DFT results

tetragonal ordered Mg0.2Cd0.8Te (space group #82) | r2SCAN+rVV10 | bulk modulus 42 GPa